With r2SCAN, we obtain for the (01-12) surface of Ba4TiRu3O12 (R-3m) (ending in BaO over BaO2) an isotropic surface stress f (tensile positive) of 0.5 N/m. With r2SCAN, we obtain for the (0001) surface of NbTaC₂ (R3̄m) (terminated by a half layer of Nb, with C beneath) an isotropic surface stress f (tensile positive) of 0.4 N/m. With r2SCAN+rVV10, we obtain for the (001) surface of In₂CuAsTe₂ (I4̄m2) (terminated by a half layer of Cu, with Te beneath) an isotropic surface stress f (tensile positive) of 0.1 N/m. With r2SCAN, we obtain for the (010) surface of BiSnCoLa₄ (Cmcm) (La-terminated, with La and SnBi beneath) an isotropic surface stress f (tensile positive) of 0.6 N/m. Calculations on the (102) surface of CsV2OS2 (P4/mmm) (ending in half a plane of V over S) with r2SCAN yield an isotropic surface stress f (tensile positive) of 0.0 N/m. With r2SCAN, we obtain for the (10-10) surface of La5Ti4O15 (P-3c1) (ending in half a plane of O over La2TiO2) an isotropic surface stress f (tensile positive) of 0.0 N/m. With r2SCAN+rVV10, we obtain for the (111) surface of C₉H₇BrCuN₃O₂ (P1̄) (CNH₂Br-terminated, with CuC₄N₂H beneath) an isotropic surface stress f (tensile positive) of 0.2 N/m. With r2SCAN, we obtain for the (110) surface of Ni₃MgC (Pm3̄m) (terminated by a half layer of Ni, with MgNiC beneath) an isotropic surface stress f (tensile positive) of 2.2 N/m.